Crystal	System	Functional	Remark	Result
Ti in place of one Ni atom 1.7 Å below the Ni/Si-terminated NiSi(111) surface	axes b < a < c	BEEF-vdW on rescaled rev-vdW-DF2 geometries	the same calculation in rev-vdW-DF2 missed its lab check on pure metals	substitution energy (Ti taken from solid Ti, Ni returned to ferromagnetic solid Ni) 0.78 eV; segregation energy (from the like site 4.0 Å deep, negative if this site is favored) -0.27 eV
W in place of one Rh atom 3.3 Å below the Si-terminated MnP-type RhSi(011) surface	axes b < a < c	rev-vdW-DF2	this method missed its lab check on pure metals	substitution energy (W taken from solid W, Rh returned to solid Rh) 2.41 eV
Ru substituting for one Nb atom at a depth of 2.2 Å in Nb(110)	-	RPBE on rescaled rev-vdW-DF2 geometries	the same calculation in rev-vdW-DF2 missed its lab check on pure metals	substitution energy (Ru taken from solid Ru, Nb returned to solid Nb) -0.71 eV; segregation energy (from the like site 4.6 Å deep, negative if this site is favored) 0.35 eV
Cu in place of one Mo atom 4.0 Å below the stepped Mo(321) surface	-	BEEF-vdW on rescaled rev-vdW-DF2 geometries	the same calculation in rev-vdW-DF2 missed its lab check on pure metals	substitution energy (Cu taken from solid Cu, Mo returned to solid Mo) 1.09 eV